1. B-Ta2O5, lead on the tantalum site: HSE06 (remark: the carriers may be the host's own; a charge may not be stable; not checked against measurements) highest stable charge 1 e
2. clean Ru(0001), ordered monolayer of the alcohol C18H38O (R-OH → RO* + ½ H2, R = octadecyl), 3.97 molecules per nm², 1 per cell: rev-vdW-DF2 (remark: this kind of calculation missed its lab check; such changes were mostly too negative) change in work function on coating -1.95 eV
3. amorphous indium zinc oxide with an atomic In:Zn ratio of 5:1, O atom (neighbours In at 2.14 Å (which has 5 O), In at 2.18 Å (5 O), In at 2.28 Å (6 O), In at 2.33 Å (6 O); 2.43 Å from the defect) at interstitial H (charge -1; as H on metal; nearest metals In at 1.9 Å, In at 1.9 Å, In at 2.1 Å, In at 3.0 Å and In at 3.2 Å): r2SCAN (remark: such values missed their lab check; a learned potential made the glass; usually not the lowest form at this charge) quadrupole coupling C_Q of ¹⁷O 2.43 MHz, field-gradient asymmetry η 0.32
4. α-cristobalite SiO2 (101) with silanol number αOH = 4.9 nm⁻² (single silanols), N atom (in C9H22N3, which has no bond to the surface; bonded to 3 C) of reacted N,N'-diisopropyl-N'',N''-dimethylguanidine (turned into C9H22N3 (with H from the slab, with no bond to the surface)), coverage 0.61 per nm²: HSE06 ΔSCF on r²SCAN+rVV10 geometries (remark: not checked against measurements; other products may be lower) core-level N 1s binding-energy shift (relative to N bonded to 3 C in gaseous Hguan) 1.37 eV